Calculated properties

Fr4ZnP2 (#166); HSE06; a-axis length: 6.302 angstrom; c-axis lattice parameter: 27.92 angstrom; ρ_calc: 5.288 g/cc; ⟨dNN⟩: 3.059 angstrom; mean shortest distance from P to any other atom: 2.224 angstrom
ordered W0.75Mo0.25C (#35); HSE06; enthalpy of formation: -0.21 eV atom⁻¹
Ti2Pt2S6TeSe (#8); r2SCAN (remark: doubtful: the gap is so narrow that the bands may be inverted); electron effective mass m*: 0.56 m_0
MgScTiCSn (#47), +0.75% [010] uniaxial strain; PBEsol; calculated bandgap: 0.00 eV
ordered Sc0.5In0.5N (#115), +1.5% [001] uniaxial strain; WC; mean atomic volume: 14.8 A^3/atom
TeSe2 (C2/m), -1.5% biaxial strain in the (100) plane; LMBJ; calculated direct band gap: 1.284 eV
HfTiNS (#164); HISS; calculated bandgap: 0.00 eV
ZnAsInS4 (#74); r2SCAN; enthalpy of formation: -0.55 eV atom⁻¹